DFT results

compound & space group & case & measured & theory & CBM depth below vacuum [eV] \\
\hline
LiAuS2 & C2/m, no. 12 & (100) surface, 10.1 Å film & - & HSE06 hybrid DFT & 5.14 \\
MgSnP & R-3m, no. 166 & (0001) surface, 9.1 Å film & - & r2SCAN+SOC & 2.77 \\
CdTe & P42/mnm, no. 136 & (100) surface, 11.9 Å film & CdTe (cubic, F-43m): electron affinity 4.28 eV & HSE12+SOC & 3.65 \\
BiInTe3 & P21/m, no. 11 & two-dimensional crystal, 1 layer & - & DFT-LDA & 4.93 \\